{"compound": "amorphous indium gallium zinc oxide with an atomic ratio of In:Ga:Zn = 1:3:2", "system": "O atom (bonded to 1 In and 3 Zn; 3.30 Å from the defect) at an O vacancy (charge +2; the missing O was bonded to 1 In, 1 Ga and 1 Zn; nearest metals Zn at 2.4 Å, In at 2.9 Å, Ga at 3.2 Å, Ga at 3.3 Å and Ga at 3.4 Å)", "method": "DFT-r2SCAN", "remark": "such values missed their lab check; a learned potential made the glass", "¹⁷O quadrupole coupling C_Q (eQV_zz/h) [MHz]": -2.13, "η (EFG)": 0.79}
{"compound": "amorphous InGaZnO4 with 6.9 OH groups/nm²", "system": "B atom (in B2H5; bonded to 4 H and B) of reacted B2H6 (split into B2H5 (on O) and H (on Ga)), coverage 0.86 × 10¹⁴ cm⁻²", "method": "r2SCAN on r2SCAN+rVV10 geometries", "remark": "one small patch, and a learned potential made the glass; the surface is metastable, as it has a lower form; other products may be lower", "Bader charge on B in the ground state [e]": 1.79, "final-state partial charge on B from Bader analysis, including the charge of the core hole [e]": -0.12, "ΔN_Bader of the adsorbate (core-hole state minus ground state, overestimates charge transfer)": 0.19}
{"compound": "t-PbTiO3(001) (space group P4mm) between Ir-terminated IrAl(001) electrodes in short circuit", "system": "16 cation planes thick, ending in TiO2 below and PbO above, CsCl-type IrAl strained to fit the film, abrupt single-domain model", "method": "r2SCAN+rVV10", "remark": "not checked against measurements", "lower principal epitaxial strain of the electrode on the film (tensile positive) [%]": -8.3, "maximum principal strain of the electrode matched to the film (tensile positive) [%]": -8.3}
{"compound": "gas-phase reaction Y(Me-amd)3 → Y(Me-amd)2 + Me-amd", "system": "Me-amd: N,N'-dimethylacetamidinato", "method": "PBE0-D3(BJ)", "remark": "not checked against measurements", "bond dissociation enthalpy at 298 K [kJ/mol]": 455.4, "reaction entropy at 298 K and 1 bar [J/(mol K)]": 191}
{"compound": "the aqueous cleavage of the Si-H bond of SiH(SiH3)2-H (a cluster model of silicon) by F⁻", "system": "2 further explicit waters, etchant at 1 mol/L, associative path", "method": "ωB97M-V/SMD//B3LYP-D4", "remark": "this method missed its lab check", "ΔGRC relative to isolated reactants (T = 25 °C) [kJ/mol]": 26.1, "Gibbs free energy change at 25 °C from the separated reactants to transition state 1 (Si-F bond-forming step) [kJ/mol]": 48.5, "G(adduct intermediate) − G(separated reactants) at 25 °C [kJ/mol]": 39.2, "free energy of the Si–H cleavage/H-transfer transition state TS2 at 25 °C relative to the reactants at infinite separation [kJ/mol]": 109.7, "relative free energy of the product complex (PC) at 25 °C, with the sum of the isolated reactants set to zero [kJ/mol]": -19.3}
{"compound": "pristine Ru(0001)", "system": "ordered monolayer of the amine C12H27N (R-NH2 → RNH2*, R = dodecyl), grafting density 3.97 molecules/nm², 1 per simulation cell", "method": "BEEF-vdW on rev-vdW-DF2 geometries", "remark": "this kind of calculation missed its lab check; such changes were mostly too negative", "overlayer-induced change in work function ΔW [eV]": -2.60}
{"compound": "ScAl3", "space_group": "Pm-3m, #221", "system": "Sc on the Al site (ScAl)", "method": "LAK + defect scattering theory", "remark": "not checked against measurements", "residual resistivity per atomic percent in the dilute limit [μΩ cm per at.%]": 13.9}
{"compound": "amorphous indium gallium zinc oxide with an atomic ratio of In:Ga:Zn = 4:2:3", "system": "In atom (bonded to 5 O at 2.06 to 2.25 Å), defect-free quenched configuration #6", "method": "LAK on r2SCAN geometries", "remark": "such values missed their lab check, which had only other elements; a learned potential made the glass", "¹¹⁵In C_Q [MHz]": 144}
{"compound": "the reaction SiCl3N(CH3)2* → N(CH3)2* + SiCl3* on Si-terminated NbSi2(10-12)", "method": "rev-vdW-DF2", "remark": "this method missed its lab check", "forward activation barrier from the adsorbed reactant [eV]": 1.13, "transition-state energy referenced to the vapour-phase reactant [eV]": 0.41}
{"compound": "H-covered Si(001)-2×1", "system": "reaction SnH4(g) + H* → SnH3* + H2(g) (exchange with a surface group; the molecule's Sn atom gives one of its own H atoms to the leaving group, and takes the surface's) at a surface Si atom, 2.36 nm² cell", "method": "HSE06-D3(BJ)//r2SCAN+rVV10", "remark": "not checked against measurements", "ΔE‡ (from the adsorbed state) [eV]": 2.12, "ETS relative to separated reactants [eV]": 1.75, "reverse barrier from the adsorbed products [eV]": 2.41, "effective energy barrier including the desorption step (largest climb from any state to any later state) [eV]": 2.12}
{"compound": "an adatom of Ti on free-standing monolayer GeS (puckered)", "method": "DFT-HSE06", "remark": "the same atoms are lower as another defect; such values missed their lab check", "(+1/+2) level relative to the valence band maximum [eV]": 0.24, "(+1/+2) level's depth below the conduction band minimum [eV]": 2.22, "CTL (+2/+1) w.r.t. vacuum [eV]": -5.35, "(0/+1) level relative to the valence band maximum [eV]": 0.85, "(0/+1) level's depth below the conduction band minimum [eV]": 1.60, "CTL (+1/0) w.r.t. vacuum [eV]": -4.74}
{"compound": "amorphous TiO2 with 4.1 OH/nm²", "system": "reaction O-[C6H11]* + Hf(NMe2)4 → O-Hf(NMe2)3* + [C6H11]NMe2 (Hf(NMe2)4 = tetrakis(dimethylamido)hafnium) at a full inhibitor layer of 3-hexyne (bound by hexyne + H* → C6H11*; 2.7 per nm²), less one molecule per cell,, A = 1.46 nm² per cell", "method": "r2SCAN+rVV10", "remark": "not checked against measurements; one patch of a glass that a learned potential made", "ETS relative to the separated reactants [eV]": -0.41, "barrier height measured from the adsorbed state [eV]": 0.48, "adsorbed-product state energy with respect to the isolated reactants [eV]": -2.18, "ΔE_rxn (separated reactants → separated products) [eV]": -1.50}
{"compound": "metal–insulator–metal stack of o-Hf0.5Zr0.5O2 with W(001) as both electrodes", "system": "O atom (bonded to 2 Hf at 2.10 to 2.14 Å and 2 W at 2.17 Å; 1.5 Å into the orthorhombic Hf0.5Zr0.5O2 from the electrode's outer plane that the polarization points towards) in a stack", "method": "r2SCAN ΔSCF", "remark": "atoms' shifts narrowly missed their lab check; one small model of the interface; the oxide's binding energies are probably too high", "BE(O 1s) from the Fermi level after calibration against a single measured line [eV]": 531.18}
{"compound": "SiO2-covered Si(001) (model #3)", "system": "Si atom (bonded to 1 F at 1.61 Å and 3 Si at 2.33 to 2.35 Å; bonded to the added F; 1.0 Å into the Si from the interface) at a Si dangling bond (backed by three Si, a model of the Pb1 centre) with added F (charge 0; 0.2 Å into the Si from the interface) in a stack", "method": "PBEsol ΔSCF on HSE06 geometries", "remark": "atoms' shifts narrowly missed their lab check; one small model of the interface; the frozen core made Si's shifts 12% too large in test molecules", "Si 2p binding energy shift with respect to the same atom without the defect [eV]": 0.99, "initial-state contribution to the Si 2p core-level shift relative to the same atom without the defect [eV]": 0.91, "final-state (screening) contribution to the Si 2p binding energy shift relative to the same atom in the defect-free structure [eV]": 0.08}
{"compound": "LaF3(0001)", "system": "reaction La* + 3 F* + 2 HNMe2(g) → La vacancy + LaF(NMe2)2(g) + 2 HF(g) at a top La atom (originally bonded to 9 F), 1.33 nm² cell", "method": "r2SCAN+rVV10", "remark": "this method missed its lab check on which materials etch", "ΔE_rxn per atom removed (overall reaction) [eV]": 9.34}
{"compound": "gaseous SbH(NHMe)2⁺", "system": "doublet, cation of: hydridobis(methylamido)antimony", "method": "ωB97X-D3(BJ)", "distance from the antimony centre to a ligand hydrogen atom [Å]": 1.704, "shortest center-to-ligand Sb-N distance [Å]": 1.944, "maximum Sb–N distance (central atom to ligand) [Å]": 2.188, "narrowest H–Sb–N angle [degrees]": 85, "widest H–Sb–N angle [degrees]": 96, "N–Sb–N angle [degrees]": 95}
{"compound": "gaseous Rh(NO)", "system": "name: nitrosylrhodium", "method": "CCSD(T)//ωB97X-D3(BJ)", "remark": "not checked against measurements", "VIE [eV]": 8.28, "electron affinity (adiabatic) [eV]": 0.97, "anion VDE [eV]": 1.04}
{"compound": "rutile-type TiO2 with 2 substitutional Al on the Ti sublattice and 1 vacancy on the O sublattice per 16-formula-unit cell", "system": "RuO2-clamped (110) epitaxial film, most stable arrangement identified, space group Cm", "method": "r2SCAN+rVV10", "remark": "not checked against measurements; the rutile cell can't hold a distortion that may lower it; for one orientation of the dopants", "fraction of O character at the top of the valence band": 0.99, "titanium character of the conduction-band-edge states": 0.93, "oxygen character of the conduction-band-edge states": 0.06}
{"compound": "the gas-phase reaction HfCl4 + Si(NH2)4 → Hf(NHSi(NH2)3)Cl3 + HCl", "system": "second reactant: a molecular model of an amino group; surface modeled: silicon nitride", "method": "ωB97X-D3(BJ)", "remark": "another of the model's groups binds in the highest saddle, which may lie too low", "activation entropy at 298 K and 1 bar relative to the separated reactants on the singlet surface [J/(mol K)]": -170.8, "vibrational zero-point component of Δ‡H on the singlet PES referenced to the separated reactants [kJ/mol]": -3.0}
{"compound": "MoSi2", "space_group": "I4/mmm, #139", "system": "Sn at an interstitial site (Sn_i)", "method": "optB86b-vdW on r2SCAN geometries", "remark": "not checked against measurements; may not be converged with the cell's size; a lower, disordered structure isn't counted; it pushes an atom of Si off its site", "impurity formation energy of Sn with μ_Sn = E_bulk(Sn) [eV]": 7.07}
{"compound": "pristine Pt(111)", "system": "ordered monolayer of the thiol C4H10S (R-SH → RS* + ½ H2, R = butyl), grafting density 3.75 molecules/nm², 1 per simulation cell", "method": "rev-vdW-DF2", "remark": "this kind of calculation missed its lab check; such tilts were far too large", "tail tilt angle θ from the surface normal [degrees]": 52}
{"compound": "amorphous HfO2 with 6.7 OH/nm²", "system": "reaction BuPO3H2 → O2P(OH)Bu* + H* (by O-H scission; BuPO3H2 = butylphosphonic acid), A = 1.19 nm² per cell", "method": "r2SCAN+rVV10", "remark": "one patch of a glass that a learned potential made", "dTS(H–O) of the bond formed in the reaction [Å]": 1.31, "dTS(O–Hf) of the bond formed in the reaction [Å]": 2.16, "dTS(O–H) of the bond cleaved in the reaction [Å]": 1.13, "lower bound on ν_imag of the transition state [1/cm]": 138}
{"compound": "CH3NC(CH3)NCH/Rh(111)", "method": "rev-vdW-DF2", "remark": "some starts fell apart, so it may be short-lived", "total net Bader charge summed over the adsorbate atoms [e]": -0.34, "adsorption-induced work function change at a coverage of one adsorbate per 1.01 nm² [eV]": -1.55, "highest harmonic wavenumber of the adsorbate [1/cm]": 3052}
{"compound": "bare W(110) vs. amorphous Si3N4, NH2 and NH densities 4.3 and 4.3 nm⁻²", "system": "initial uptake of Hf(NO3)4 after the inhibitor acetylacetone (enol) (100 Pa; a full layer wherever it stays), precursor supplied at 10 Pa", "method": "transition-state theory on rev-vdW-DF2//r2SCAN+rVV10 (no better than guessing on published processes)", "remark": "this method missed its lab check on sticking probabilities; first steps on ideal surfaces, not a film's selectivity; one patch of a glass that a learned potential made; the limits are for a further step that takes 1 s or no time; the slab has a lower form; this approach missed its lab check on selectivity; uptake on Si3N4 may be too high; uptake on W(110) may be too high", "lower bound on log10 of the ratio of uptake rates, W(110) to Si3N4, at 150 °C": 0.0, "upper bound on log10 of the uptake-rate ratio, W(110) to Si3N4, at 150 °C": 1.6}
{"compound": "dissociative electron capture by gaseous IrOBr4 to give IrOBr3⁻ and atomic bromine", "method": "CCSD(T)//ωB97X-D3(BJ)", "remark": "not checked against measurements; some of this molecule's thresholds have a large triples correction; spin-contaminated", "0 K thermochemical limit for the reaction [eV]": -2.69}
{"compound": "O vacancy in Mo(110)/a-Al2O3/Mo(110) with Δn_O = +6.2 nm⁻²", "system": "N = 8.9×10¹³ cm⁻², 1.2 Å from the electrode's outermost plane at interface 2, site with 1 Al and 3 Mo bonds", "method": "DFT-r2SCAN", "remark": "one site in one model", "nearest Mo-Mo distance spanning the vacancy [Å]": 2.56}
{"compound": "amorphous indium gallium zinc oxide with an atomic ratio of In:Ga:Zn = 1:3:6", "system": "O atom (bonded to 1 In, 2 Ga and 1 Zn; 3.19 Å from the defect) at interstitial H (charge +1; as a hydroxyl; nearest metals Zn at 2.5 Å, Zn at 2.7 Å, In at 2.7 Å, Zn at 2.7 Å and Ga at 2.8 Å)", "method": "HSE06 on r2SCAN geometries", "remark": "such values missed their lab check; a learned potential made the glass; includes a lasting rearrangement of the glass", "¹⁷O quadrupole coupling C_Q (eQV_zz/h) [MHz]": 2.63}
{"compound": "In at the coincidence interface of Cu(111) with Ru(0001)", "system": "one solute atom per 0.72 nm², matched at 13:12 surface cells, rotated by 16.1°, Ru strained by -2.7% and -2.7%", "method": "DFT-PBEsol", "remark": "not checked against measurements; an idealized interface, with no sites tried inside the Ru", "lowest segregation energy, referenced to a substitutional site in bulk Cu (negative values favour segregation) [eV]": -0.26}
{"compound": "substitutional N at the O site in amorphous Ga2O3", "system": "in place of an O atom that had three Ga nearest neighbors at 1.85, 1.85 and 1.96 Å", "method": "DFT-r2SCAN", "remark": "a learned potential made the glass; not checked against measurements, and a related check on crystals missed; the RPA puts such levels lower in energy; one site in one model", "(-1/+1) level's depth below the conduction band minimum [eV]": 1.14}
{"compound": "amorphous Ta2O5 with 4.7 OH/nm²", "system": "reaction O-H* + SiMe2(NMe2)2 → O-SiMe2(NMe2)* + HNMe2 (SiMe2(NMe2)2 = bis(dimethylamino)dimethylsilane), at a gas pressure of 10 Pa, in a 1.27 nm² simulation cell", "method": "transition-state theory on r2SCAN+rVV10", "remark": "not checked against measurements; one patch of a glass that a learned potential made; the slab has a lower form; with estimated vibrations", "Arrhenius-form activation energy for release of the gaseous product from the surface at 250 °C [eV]": 0.57, "log10 of the pre-exponential of the product desorption step in s⁻¹ at 250 °C": 15.1, "250 °C desorption rate constant of the gaseous product, as log10(k/s⁻¹)": 9.6}
{"compound": "isolated neutral Mg–Se diatomic system", "system": "spin treatment: unrestricted, state: lowest found", "method": "scalar-relativistic ωB97M-V", "remark": "unlike r2SCAN's", "Nα − Nβ at R = 0.3 Å": 0.00}
{"compound": "the reaction Mo(cyclo[CCHCHCHCH])(Cp)* → Mo(Cp)* + cyclo[CCHCHCHCH]* on Si-terminated Mo3Si(110)", "method": "rev-vdW-DF2", "stretched Mo-C bond length in the TS geometry (bond breaking) [Å]": 3.33, "imaginary frequency of the transition state (magnitude, rigid slab) [1/cm]": 69, "net adsorbate charge at the transition state from Bader analysis [e]": -0.56, "ZPE difference between transition state and initial state [eV]": -0.03}